- orthorhombic Ba3SrNi2H8 (Amm2): HSE06 average distance from Ba to its 8 nearest neighbors 2.711 angstrom
- orthorhombic BaSrGa4Te8 (C222): r²SCAN average distance from Ba to its 8 nearest neighbors 3.602 angstrom